DFT results

Task: estimate the HSE06 hybrid DFT result for osmium substituting for gallium in ZB gallium arsenide (charge 0, spin 1/2, about C3v symmetry, nucleus: As with 4 Ga at 2.45 Å, 6.12 Å from the atom with the most spin, mean of 3 alike) (remark: sensitive to the k-mesh; the isotropic part lacks core polarization; in a test radical the isotropic part was over 25% off the all-electron value).
Answer: ⁷⁵As principal hyperfine coupling constant of smallest magnitude 48.5 MHz, intermediate-magnitude principal value of the ⁷⁵As hyperfine tensor 49.6 MHz and arsenic-75 hyperfine tensor eigenvalue with the largest absolute value 56.8 MHz